Calculated properties

InBr in Cmcm by DFT (PBE) (remark: without LO-TO splitting) -> maximum zone-center phonon frequency (no LO-TO splitting) 87 cm⁻¹
AgCuO in Cmme by PBE+D3 (remark: without LO-TO splitting) -> maximum zone-center phonon frequency (no LO-TO splitting) 647 cm⁻¹
Sn3SiO8 in P2 by DFT (PBEsol) (remark: without LO-TO splitting) -> maximum zone-center phonon frequency (no LO-TO splitting) 756 cm⁻¹
NaLi5P2 in P3m1, under biaxial strain of +2% in the (0001) plane, other dimensions fixed by DFT (PBEsol) (remark: without LO-TO splitting) -> maximum zone-center phonon frequency (no LO-TO splitting) 445 cm⁻¹